DFT results

| Compound | Case | Method | Remark | Result |
|---|---|---|---|---|
| gaseous MeCN | name: acetonitrile | ωB97X-D3(BJ) | - | C–H bond length 1.091 Å; C-C internuclear distance 1.462 Å; C–N bond length 1.148 Å |
| gaseous pyrazine⁻ | doublet, anion of: pyrazine | ωB97X-D3(BJ) | more diffuse functions might bind the anion more; the ion is at best metastable | C–H bond length 1.091 Å; bond distance R(C-C) 1.370 Å; C–N bond length 1.373 Å |
| gaseous CH2SH⁻ | singlet, anion of: sulfanylmethyl radical | ωB97X-D3(BJ) | - | C–H bond length 1.095 Å; distance between the carbon and sulfur atoms 1.756 Å; S–H bond length 1.381 Å |
| gaseous CH2NH2 | name: aminomethyl radical | ωB97X-D3(BJ) | - | C–H bond length 1.083 Å; distance between the carbon and nitrogen atoms 1.392 Å; N–H bond length 1.009 Å |
| gaseous C3H8 | name: propane | ωB97X-D3(BJ) | - | C–H bond length 1.094 Å; bond distance R(C-C) 1.527 Å |
| C dangling bond (backed by three Si, a C adatom over a second-layer C) with added H near the interface of SiO2 on the polar faces of 4H-SiC (model 2) | 0.4 Å into the amorphous SiO2 from interface 1, the Si face (0001) of 4H-SiC against SiO2 | r2SCAN | one site in one model; this method missed its lab check | C–H bond length in charge state 0 1.085 Å; harmonic C–H stretching wavenumber in charge state 0 3162 cm⁻¹; C-H stretching-mode wavenumber including anharmonicity, charge state 0 3047 cm⁻¹; harmonic C-D stretch wavenumber at charge state 0 2322 cm⁻¹; anharmonic C-deuterium stretching vibrational frequency in the 0 charge state 2259 cm⁻¹ |
| gaseous NHSiMe3 | name: trimethylsilylaminyl radical | ωB97X-D3(BJ) | - | C–H bond length 1.101 Å; shortest Si–C bond distance 1.864 Å; r_max(Si–C) 1.874 Å; distance between the silicon and nitrogen atoms 1.768 Å; N–H bond length 1.024 Å |
| a Si dangling bond (backed by two Si and one O) with added CH3 near the interface of HfO2/SiO2 on Si(001) | 0.6 Å into the Si from interface 1, the upper (001) face of Si against SiO2 | r2SCAN | one site in one model; this method missed its lab check | C–H bond length in charge state 0 1.094 Å; harmonic C–H stretching wavenumber in charge state 0 3034 cm⁻¹; C-H stretching-mode wavenumber including anharmonicity, charge state 0 2907 cm⁻¹; harmonic C-D stretch wavenumber at charge state 0 2227 cm⁻¹; anharmonic C-deuterium stretching vibrational frequency in the 0 charge state 2159 cm⁻¹ |